crystal  space group  case  method  remark  density of states within about 0.4 eV of the Fermi level [states/eV per atom]
PtAgBi2O6  R3  neutral Ag-on-Bi antisite (site 2 of 2), 30-atom cell  PBEsol  doubtful: the average over energy may be far from the value at the Fermi level itself, and can even change the other way  0.355